Simulation summary

formula	symmetry	system	functional	remark	result
freestanding (110)-oriented monoclinic Hf0.5Zr0.5O2 (P21/c) thin film with a thickness of 8 cation layers	-	alternating Hf/Zr layers, coverage of 1 HF per 38 Å² surface cell on each side	r²SCAN on r²SCAN+rVV10 geometries	not checked against measurements	surface energy (mean of both faces, relative to the crystal and free HF at 0 K) 0.53 J/m^2; E_form from bulk monoclinic P21/c and free molecular HF at 0 K 159.4 meV per cation; total energy of the corresponding bulk phase relative to the bulk m-phase (P21/c) 0.3 meV per cation; E_ads per HF on the clean slab (negative if exothermic) -2.484 eV
biaxially strained (+1.5%) clean Si(001)-(2×1)	-	reaction SiH3CH3(g) → SiH2CH3* + H* (dissociative adsorption) at the two atoms of one dimer (bare Si and bare Si), A = 2.44 nm² per surface cell	HSE06-D3(BJ)//r²SCAN+rVV10	r2SCAN+rVV10 missed its lab check on barriers	barrier height referenced to the adsorbed state 0.32 eV; overall barrier height, largest energy difference between any state and a later, higher one 0.32 eV
monoclinic HfO2	-	C_O–S_O center, charge -1, spin 1/2, on the O site with 4 Hf at a mean 2.20 Å and the O site with 3 Hf at a mean 2.08 Å, about C1 symmetry, nucleus: S with 4 Hf at 2.37 to 3.02 Å, 1 C at 2.39 Å and 1 O at 2.70 Å, part of the defect, 2.39 Å from the atom with the most spin	hybrid DFT (HSE06)	this charge is never the stable one; the isotropic part lacks core polarization	³³S Fermi contact hyperfine coupling 56.3 MHz; anisotropic ³³S hyperfine parameter b (A∥ = a + 2b) 19.7 MHz
(NH2 + H)/AlN(10-10) (one Al-NH2 bond per top Al, one N-H bond per top N)	-	N atom (bonded to 2 C and Hf; accepting an H bond from N; one of 3 alike) of intact adsorbed Hf(NMe2)4, adsorption density 1.08 nm⁻²	r²SCAN ΔSCF on r²SCAN+rVV10 geometries	not checked against measurements	core-level shift (CLS) of N 1s referenced to the N atom with 2 C and one Hf as nearest neighbors in an isolated Hf(NMe2)4 molecule -1.44 eV; N 1s BE shift due to initial-state effects, relative to N with bonds to 2 C and Hf in Hf(NMe2)4 vapor -0.52 eV; screening component of ΔEB(N 1s) vs. N bound to 2 C and Hf in TDMAH vapor -0.92 eV
α-cristobalite SiO2(101) with 4.9 OCH3 per nm²	-	recoil ejection of SiO(CH3) from the surface, kick along the outward normal to the group SiO(CH3) as a whole, which has 3 Si-O bonds to the surface and whose Si lies 3.33 Å below the highest atom, 1.63 nm² cell at 0 K, one trajectory after a recoil of 31.68 eV	r²SCAN molecular dynamics	-	SiO(CH3) restoring force (t = 49.55 fs) 1.66 eV/Å; SiO(CH3) restoring force (t = 58.26 fs) 0.86 eV/Å; SiO(CH3) restoring force (t = 67.58 fs) 0.54 eV/Å; SiO(CH3) restoring force (t = 77.88 fs) 0.27 eV/Å
bare Mo(110)	-	band of the up-and-down vibration of H bonded to three Mo (mixed with the in-plane vibration of H bonded to three Mo; one mode per cell) at the reacting site before the step Me* + H* → CH4 (earlier: CH4 dissociates at a bond to H), 1.1 nm² cell	r²SCAN+rVV10	such values missed their lab check in r2SCAN+rVV10	harmonic frequency 1146 cm⁻¹; harmonic frequency of the deuterated isotopologue (D replacing H) 811 cm⁻¹
wurtzite GaN	P63mc	La on Ga's site, charge +1, 1 unpaired electron, no free-carrier scattering, 1e20 defects/cm³	r²SCAN + T-matrix and Boltzmann transport	this method missed its lab check on dopants that give free carriers; leaves out scattering by the defect's spin or reorientation; rough, as its electronic state depends on the k-points; sensitive to a small gap between the defect's levels	average defect scattering rate of 1 THz phonons from mass contrast alone 0.048 ns⁻¹; average defect scattering rate of 1.5 THz phonons from mass contrast alone 0.28 ns⁻¹; average defect scattering rate of 2 THz phonons from mass contrast alone 1.1 ns⁻¹; average defect scattering rate of 3 THz phonons from mass contrast alone 13 ns⁻¹; average defect scattering rate of 4 THz phonons from mass contrast alone 73 ns⁻¹; average defect scattering rate of 6 THz phonons from mass contrast alone 26 ns⁻¹
vapor-phase ligand metathesis of Pt(CH3)2(CO)2 with SiCl(CH3)3 giving Pt(CH3)Cl(CO)2 and Si(CH3)4	-	-	PW6B95-D3(BJ)//ωB97X-D3(BJ)	not checked against measurements	enthalpy of reaction at 298 K 11.4 kJ/mol